Q: What does r2SCAN meta-GGA give for LiTlTeS3 in Cmcm?
A: The average volume of lithium atoms by Bader partitioning is 3.5 Å^3, the average volume of thallium atoms by Bader partitioning is 30.3 Å^3, the average volume of tellurium atoms by Bader partitioning is 20.1 Å^3 and the average volume of sulfur atoms by Bader partitioning is 28.5 Å^3.

Task: estimate the r2SCAN meta-GGA result for CoPd2S4 (cobalt palladium sulfide) in Imma.
Answer: volume per atom 16.8 A^3/atom

Q: What does r2SCAN meta-GGA give for MgCo2B6 (magnesium cobalt boride) in Immm?
A: The width of the hyperbolic region is 0.00 eV and the average interband contribution to Im(ε) in the 800–2500 nm range is 24.

Q: What does r2SCAN+rVV10 give for CsZnCmS3 in Cmcm?
A: The total magnetic moment is 0.00 μB per formula unit.